DFT results

With rVV10, we obtain for C18H16S2 (space group P2_1/c) (remark: without LO-TO splitting) a highest phonon wavenumber at q = 0 (without LO–TO splitting) of 3107 cm-1.